Computed values

Experimentally, ZnS (F-43m) has a band gap of 3.7 eV (zinc blende). According to PBE+D4, zinc-blende ZnS (space group F-43m) has a calculated minimum direct band gap of 2.111 eV.
In experiments on GaAs (F-43m), the bulk modulus is 75.5 GPa (300 K, adiabatic). At the GFN1-xTB (tight binding) level, zinc-blende gallium arsenide (space group #216) shows an incompressibility of 56 GPa.
At the PET-OMat-S (machine-learned potential) level, a two-dimensional structure of niobium diselenide shows a mean in-plane stiffness (2D Young's modulus) of 51.91 N/m.
At the PBE level, a two-dimensional structure of BiSbSe3 (biaxial strain ε∥ = +2%) shows a conduction band minimum below the vacuum level of 5.3 eV.
According to MACE-MPA-0 (machine-learned potential), iron palladium (space group #187) has a minimum optical phonon frequency ω_min at the Γ point (imaginary modes negative) of 116.5 1/cm.
At the PBEsol level, Cd2ZnSeTe2 (space group #156) ((0001) in-plane biaxial strain of +1.5%, no out-of-plane cell relaxation) (remark: without LO-TO splitting) shows an ω_max(Γ) of 184 1/cm.
At the CHGNet 0.3.0+D3(BJ) (machine-learned potential) level, rhombohedral barium titanate (space group #160) (+1.6% axial strain along [0001] at fixed cross-section) shows an E(ε) − E(0) of 2.500 meV per atom and a longitudinal stress in uniaxial tension (+) or compression (−) of 3.422 GPa.
At the HSE06@PBE level, Cd3STe2 (space group Cm) (at 0.5 GPa) shows a calculated Eg of 1.0 eV.
At the rev-vdW-DF2 level, HfSSe (space group #12) (+3.6% shear, axes [010] and [100]) (remark: without LO-TO splitting) shows an ω_max(Γ) of 306 1/cm.
According to PBEsol, ZrSn3C4 (space group P-43m) (+1% uniaxial strain along [001]) has a ρ_calc of 6.384 g/cc, a mean NN distance of 2.184 angstrom, a shortest C–neighbor distance in the first coordination shell of 2.180 angstrom, a longest C bond length in the first coordination shell of 2.191 angstrom and an average transverse strain of -0.357 %.
According to PET-OMat-S (machine-learned potential), AgCuAl2 (space group #187) has an incompressibility of 99 GPa.
According to PET-OMat-S (machine-learned potential), hexagonal Mn3Ga (space group #194) (remark: not the ground state) has an enthalpy of formation of -0.1 eV atom⁻¹.
At the MACE-MPA-0 (machine-learned potential) level, HfAg (space group P4/nmm) shows a minimum optical phonon frequency ω_min at the Γ point (imaginary modes negative) of 112.4 1/cm.
According to PBEsol, VNbS4 (space group #65) (external pressure of 8 GPa) has a longest Nb bond length in the first coordination shell of 2.416 angstrom and a volume change of -5.940 %.
Experimentally, unstrained TiN (rock-salt, Fm-3m) has a bulk modulus of 318 GPa. According to WC, rock-salt titanium nitride (fixed GaN cell) has an incompressibility of 267 GPa.
According to MACE-MPA-0 (machine-learned potential), Sr2TiNbO6 (space group #87) (uniaxial strain ε = +1% along [100]) has a cell volume per atom of 13 Å³/atom.
At the PBE level, SnHfSiO6 (space group #3) (biaxially strained by -2% in the (001) plane) shows a calculated Eg of 3.4 eV.
According to PBEsol, Mg2SnS3 (space group #164) has a minimum optical phonon frequency ω_min at the Γ point (imaginary modes negative) of 74.64 1/cm.
At the PBEsol level, Mg2SSe (space group #123) (uniaxial strain ε = -0.75% along [110]) (remark: without LO-TO splitting) shows an ω_max(Γ) of 262 1/cm.
At the PBE level, TaNbO4 (space group #65) (external pressure of 5 GPa) shows a cell volume per atom of 12 Å³/atom.
In the lab, unstrained ZnO (P63mc) shows a band gap of 3.25 eV. At the HSE06@PBE level, wurtzite ZnO (space group P63mc) (+1.6% uniaxial strain along [1-100], other dimensions held) shows a calculated minimum direct band gap of 2.413 eV.
According to PBE+U, TlCr2CoO6 (space group #12) has a highest spin magnetic moment among all atomic sites of 2.900 μ_B.
At the PBEsol level, CuGaSTe (space group #160) (uniaxial strain ε = +1% along [0001]) shows a cell volume per atom of 22 Å³/atom.
At the rigid-ion Morse (force field) level, Mg2TiGeO6 (space group R3) shows an elastic stiffness constant C44 of 59.89 GPa, a ν_VRH of 0.292, a polycrystalline longitudinal sound velocity of 8.190 km s⁻¹, a polycrystalline transverse sound velocity of 4.437 km s⁻¹ and a Debye temperature (elastic) of 678.8 K.